First-principles data

## amorphous Ga-Zn oxide (Ga:Zn = 1:5), Zn atom (bonded to 5 O; 3.25 Å from the defect) at interstitial H (charge -1; as H on metal; nearest metals Zn at 1.7 Å, Zn at 1.8 Å, Zn at 2.9 Å, Zn at 3.0 Å and Ga at 3.1 Å)
r2SCAN meta-GGA results
remark: such values missed their lab check; a learned potential made the glass; usually not the lowest form at this charge
⁶⁷Zn quadrupolar coupling constant C_Q: 20.2 MHz
asymmetry ηQ of the quadrupole coupling tensor: 0.62

## amorphous In-Zn oxide (In:Zn = 1:5), Zn atom (bonded to 3 O; to 4 O without the defect; 3.11 Å from the defect) at an O vacancy holding one H (charge +1; as H on metal; the missing O was bonded to 1 In and 3 Zn; nearest metals In at 2.0 Å, Zn at 2.1 Å, Zn at 2.3 Å, Zn at 3.1 Å and Zn at 3.2 Å)
HSE06 on r2SCAN geometries results
remark: such values missed their lab check; a learned potential made the glass
⁶⁷Zn quadrupolar coupling constant C_Q: 55.6 MHz

## amorphous Ga-Zn oxide (Ga:Zn = 1:2), Zn atom (bonded to 5 O at 2.00 to 2.10 Å), defect-free, quenched sample 3
r2SCAN meta-GGA results
remark: such values missed their lab check; a learned potential made the glass
⁶⁷Zn quadrupolar coupling constant C_Q: 19.6 MHz
asymmetry ηQ of the quadrupole coupling tensor: 0.45

## amorphous InZnO_x (In/Zn = 1/2), Zn atom (bonded to 4 O; 3.61 Å from the defect) at interstitial H (charge -1; as H on metal; nearest metals Zn at 1.7 Å, Zn at 1.8 Å, In at 2.9 Å, Zn at 3.0 Å and Zn at 3.2 Å)
r2SCAN meta-GGA results
remark: such values missed their lab check; a learned potential made the glass; usually not the lowest form at this charge
⁶⁷Zn quadrupolar coupling constant C_Q: -15.0 MHz
asymmetry ηQ of the quadrupole coupling tensor: 0.73

## amorphous InZnO_x (In/Zn = 1/1), Zn atom (bonded to 4 O at 1.94 to 2.02 Å), no defects, quench #7
HSE06 on r2SCAN geometries results
remark: such values missed their lab check; a learned potential made the glass
⁶⁷Zn quadrupolar coupling constant C_Q: 28.0 MHz

## amorphous In-Ga-Zn oxide (In:Ga:Zn = 3:1:2), Zn atom (bonded to 4 O; 3.24 Å from the defect) at interstitial H (charge +1; as a hydroxyl; nearest metals Zn at 2.4 Å, In at 2.5 Å, Zn at 2.7 Å, In at 2.8 Å and Ga at 2.8 Å)
r2SCAN meta-GGA results
remark: such values missed their lab check; a learned potential made the glass
⁶⁷Zn quadrupolar coupling constant C_Q: -24.8 MHz
asymmetry ηQ of the quadrupole coupling tensor: 0.78

## amorphous oxide with a metal composition of In:Ga:Zn = 4:1:1, Zn atom (bonded to 5 O at 2.00 to 2.13 Å), no defects, quench #7
HSE06 on r2SCAN geometries results
remark: such values missed their lab check; a learned potential made the glass
⁶⁷Zn quadrupolar coupling constant C_Q: -11.1 MHz

## amorphous In-Ga-Zn oxide (In:Ga:Zn = 3:2:1), Zn atom (bonded to 5 O; 2.94 Å from the defect) at an O vacancy (charge 0; the missing O was bonded to 2 In, 1 Ga and 1 Zn; nearest metals Ga at 1.5 Å, In at 2.1 Å, In at 2.6 Å, Zn at 2.9 Å and Zn at 3.0 Å)
HSE06 on r2SCAN geometries results
remark: such values missed their lab check; a learned potential made the glass
⁶⁷Zn quadrupolar coupling constant C_Q: 30.8 MHz

## amorphous oxide with a metal composition of In:Ga:Zn = 1:3:6, Zn atom (bonded to 5 O at 1.98 to 2.19 Å), no defects, quench #5
r2SCAN meta-GGA results
remark: such values missed their lab check; a learned potential made the glass
⁶⁷Zn quadrupolar coupling constant C_Q: 9.7 MHz
asymmetry ηQ of the quadrupole coupling tensor: 0.55

## amorphous oxide with a metal composition of In:Ga:Zn = 1:1:4, Zn atom (bonded to 4 O at 1.89 to 2.35 Å), no defects, quench #6
r2SCAN meta-GGA results
remark: such values missed their lab check; a learned potential made the glass
⁶⁷Zn quadrupolar coupling constant C_Q: 34.6 MHz
asymmetry ηQ of the quadrupole coupling tensor: 0.75

## amorphous InZnO_x (In/Zn = 1/3), Zn atom (with a share of the trapped electrons; neighbours O at 1.98, 2.06 and 2.15 Å; nearest metal Zn at 2.44 Å; 1.75 Å from the defect) at an O vacancy with one H 3.7 Å away (charge -1; as H on metal; the missing O was bonded to 4 Zn; the metals nearest to the vacant site are Zn at 1.3 Å, Zn at 1.7 Å, Zn at 1.7 Å, Zn at 2.8 Å and In at 3.3 Å)
r2SCAN meta-GGA results
remark: such values missed their lab check; a learned potential made the glass; it may ionize in a larger cell; metals trap two of the electrons, and in HSE06 such forms are almost never as stable as charge +1; includes a lasting rearrangement of the glass
⁶⁷Zn quadrupolar coupling constant C_Q: -21.5 MHz
asymmetry ηQ of the quadrupole coupling tensor: 0.40

## amorphous In-Ga-Zn oxide (In:Ga:Zn = 5:1:3), Zn atom (bonded to 3 O and 1 H; to 4 O without the defect; 1.74 Å from the defect) at an O vacancy holding one H (charge +1; as H on metal; the missing O was bonded to 1 In, 1 Ga and 1 Zn; nearest metals Ga at 1.7 Å, Zn at 1.8 Å, In at 2.3 Å, Zn at 3.4 Å and In at 3.5 Å)
HSE06 on r2SCAN geometries results
remark: such values missed their lab check; a learned potential made the glass; the sign means little, as η is near 1
⁶⁷Zn quadrupolar coupling constant C_Q: -21.1 MHz

## amorphous oxide with a metal composition of In:Ga:Zn = 5:1:6, Zn atom (bonded to 4 O; 3.98 Å from the defect) at an O vacancy holding one H (charge +1; as H on metal; the missing O was bonded to 3 In and 1 Zn; nearest metals Zn at 2.0 Å, In at 2.3 Å, In at 2.4 Å, In at 2.8 Å and In at 2.8 Å)
LAK on r2SCAN geometries results
remark: such values missed their lab check; a learned potential made the glass
⁶⁷Zn quadrupolar coupling constant C_Q: -13.0 MHz

## amorphous InZnO_x (In/Zn = 2/1), Zn atom (bonded to 3 O; to 4 O without the defect; 2.75 Å from the defect) at interstitial H (charge -1; as a hydroxyl; nearest metals In at 2.4 Å, In at 2.6 Å, Zn at 2.7 Å, Zn at 2.7 Å and In at 2.8 Å)
LAK on r2SCAN geometries results
remark: such values missed their lab check; a learned potential made the glass; it may ionize in a larger cell; metals trap two of the electrons, and in HSE06 such forms are almost never as stable as charge +1
⁶⁷Zn quadrupolar coupling constant C_Q: 31.9 MHz

## amorphous Ga-Zn oxide (Ga:Zn = 2:1), Zn atom (bonded to 3 O; to 4 O without the defect; 2.69 Å from the defect) at an O vacancy (charge 0; the missing O was bonded to 2 Ga and 1 Zn; nearest metals Ga at 1.2 Å, Ga at 1.5 Å, Zn at 2.7 Å, Ga at 3.5 Å and Zn at 3.6 Å)
r2SCAN meta-GGA results
remark: such values missed their lab check; a learned potential made the glass; includes a lasting rearrangement of the glass
⁶⁷Zn quadrupolar coupling constant C_Q: 49.5 MHz
asymmetry ηQ of the quadrupole coupling tensor: 0.07

## amorphous GaZnO_x (Ga/Zn = 1/1), Zn atom (bonded to 4 O; 3.32 Å from the defect) at interstitial H (charge -1; as H on metal; nearest metals Ga at 1.6 Å, Zn at 2.1 Å, Ga at 2.9 Å, Zn at 3.0 Å and Zn at 3.3 Å)
r2SCAN meta-GGA results
remark: such values missed their lab check; a learned potential made the glass; usually not the lowest form at this charge
⁶⁷Zn quadrupolar coupling constant C_Q: 9.2 MHz
asymmetry ηQ of the quadrupole coupling tensor: 0.62

## amorphous oxide with a metal composition of In:Ga:Zn = 1:2:1, Zn atom (bonded to 4 O; 3.03 Å from the defect) at interstitial H (charge +1; as a hydroxyl; nearest metals Ga at 2.5 Å, In at 2.7 Å, In at 3.0 Å, Zn at 3.0 Å and Ga at 3.1 Å)
LAK on r2SCAN geometries results
remark: such values missed their lab check; a learned potential made the glass; the sign means little, as η is near 1
⁶⁷Zn quadrupolar coupling constant C_Q: -19.2 MHz

## amorphous oxide with a metal composition of In:Ga:Zn = 10:1:1, Zn atom (bonded to 4 O; to 5 O without the defect; 2.91 Å from the defect) at an O vacancy holding two H (charge 0; as two H on metals; the missing O was bonded to 2 In and 1 Ga; nearest metals In at 1.8 Å, In at 2.1 Å, Ga at 2.9 Å, In at 3.2 Å and In at 3.5 Å)
r2SCAN meta-GGA results
remark: such values missed their lab check; a learned potential made the glass
⁶⁷Zn quadrupolar coupling constant C_Q: 37.1 MHz
asymmetry ηQ of the quadrupole coupling tensor: 0.33

## amorphous oxide with a metal composition of In:Ga:Zn = 1:1:2, Zn atom (bonded to 3 O; to 4 O without the defect; 2.18 Å from the defect) at an O vacancy holding one H (charge -1; as H on metal; the missing O was bonded to 1 In, 1 Ga and 2 Zn; nearest metals In at 1.7 Å, Zn at 2.1 Å, Zn at 2.2 Å, Ga at 2.6 Å and Ga at 3.5 Å)
HSE06 on r2SCAN geometries results
remark: such values missed their lab check; a learned potential made the glass; metals trap two of the electrons, and in HSE06 such forms are almost never as stable as charge +1; the sign means little, as η is near 1
⁶⁷Zn quadrupolar coupling constant C_Q: 17.4 MHz

## amorphous oxide with a metal composition of In:Ga:Zn = 2:1:3, Zn atom (bonded to 4 O; to 5 O without the defect; 2.56 Å from the defect) at an O vacancy with one H 2.2 Å away (charge -1; as H on metal; the missing O was bonded to 1 Ga and 2 Zn; the metals nearest to the vacant site are In at 1.6 Å, In at 1.8 Å, Ga at 2.5 Å, Zn at 2.6 Å and Zn at 3.2 Å)
r2SCAN meta-GGA results
remark: such values missed their lab check; a learned potential made the glass; the structure isn't a minimum in HSE06; metals trap two of the electrons, and in HSE06 such forms are almost never as stable as charge +1; includes a lasting rearrangement of the glass
⁶⁷Zn quadrupolar coupling constant C_Q: 10.8 MHz
asymmetry ηQ of the quadrupole coupling tensor: 0.37

## amorphous oxide with a metal composition of In:Ga:Zn = 1:3:2, Zn atom (bonded to 4 O; 3.59 Å from the defect) at interstitial H (charge +1; as a hydroxyl; nearest metals Ga at 2.4 Å, Zn at 2.6 Å, Ga at 2.7 Å, Ga at 2.9 Å and Zn at 3.0 Å)
LAK on r2SCAN geometries results
remark: such values missed their lab check; a learned potential made the glass
⁶⁷Zn quadrupolar coupling constant C_Q: -23.4 MHz

## amorphous oxide with a metal composition of In:Ga:Zn = 2:1:2, Zn atom (bonded to 4 O at 1.90 to 2.17 Å), no defects, quench #7
HSE06 on r2SCAN geometries results
remark: such values missed their lab check; a learned potential made the glass
⁶⁷Zn quadrupolar coupling constant C_Q: 21.4 MHz